DFT results

compound	symmetry	theory	longitudinal sound speed in the polycrystalline material [km/s]	speed of sound (shear waves, polycrystal) [km/s]	θD^el [K]	experiment
fluorite-type platinum dialuminide	No. 225	MACE-MPA-0 (machine-learned potential)	4.586	2.160	279.3	-
NbCo4Cu	No. 216	MACE-MPA-0 (machine-learned potential)	5.951	3.030	439.8	-
rock-salt quicklime	No. 225	rigid-ion Morse (force field)	7.798	4.389	609.0	longitudinal speed of sound 7.933 km/s (rock salt, 273 K, Hill average of single-crystal constants, ultrasonic pulse), transverse speed of sound 4.928 km/s (rock salt, single crystal, 298 K, Hill average from single-crystal constants, ultrasonic pulse), Debye temperature 654 K (lime, polycrystal, 298 K, from elastic constants, 98% dense)
C15 ScAl2	Fd-3m	SevenNet-0 (machine-learned potential)	6.655	3.272	415.9	-